compound; system; theory; remark; in-plane IR intensity per cell (x + y) [km/mol]
α-cristobalite SiO2(101) with a single-silanol density of 4.9 nm⁻²; "band of the antisymmetric Si-C stretch of CH3 bonded to Si (mixed with the rock of CH3 bonded to Si; one mode per cell) at the reacting site before the step O-SiMe3* + GaMe3 → O-GaMe2* + SiMe4 (earlier: SiMe3(NMe2) binds at O-H and loses NMe2 as HNMe2), cell covering 1.6 square nanometres"; PBEsol; "not checked against measurements; less sure, as it couples to atoms that were held; rough, from few k-points"; 5.9